Computed values

- substrate-free ZrO₂ film 6 cation layers thick, cut parallel to the (001) plane of the antipolar Pbca crystal, indexed on a 10.1 × 5.3 × 5.1 Å cell, bare: PBEsol on r²SCAN+rVV10 geometries (remark: not checked against measurements) E_surf (mean of both faces) 1.68 J/m², energy with respect to the bulk monoclinic (P21/c) phase 504.6 meV per cation, bulk energy of the parent phase with respect to monoclinic P21/c bulk 41.0 meV per cation, absolute value of the vacuum-level discontinuity across the film 0.00 eV
- slab model of the orthorhombic Pca21 Hf₀.₅Zr₀.₅O₂ (100) surface (free-standing, 6 cation layers), polar axis c, Hf and Zr in alternate planes, bare: PBEsol on r²SCAN+rVV10 geometries (remark: not checked against measurements) E_surf (mean of both faces) 1.54 J/m², energy with respect to the bulk monoclinic (P21/c) phase 464.7 meV per cation, bulk energy of the parent phase with respect to monoclinic P21/c bulk 55.2 meV per cation, vacuum level of the positively polarized surface relative to the negatively polarized surface -0.18 eV
- a free-standing (001) film of 6 cation layers cut from tetragonal (P42/nmc) HfO2, indexed on a 3.6 × 3.6 × 5.2 Å cell, with 1 × (O added as a peroxide) on each face per 25 Å² cell: r²SCAN on r²SCAN+rVV10 geometries (remark: not checked against measurements; it may have no barrier to the lower form; only metastable) E_surf (mean of both faces, relative to the crystal and free O2 at 0 K) 1.54 J/m², excess energy over the bulk monoclinic (P21/c) polymorph and free O₂ molecules at 0 K 555.9 meV per cation, ΔE_rxn for bare film + O₂ → surface peroxide, per O added (negative if exothermic) 0.093 eV, absolute value of the vacuum-level discontinuity across the film 0.11 eV